Calculated properties

[r2SCAN meta-GGA] In2 Mn3 O18 Te3 [R32, #155]: heat of formation = -1.50 eV atom⁻¹
[r2SCAN meta-GGA] Cu1 Na1 O1 [I4/mmm, #139]: bulk modulus = 52 GPa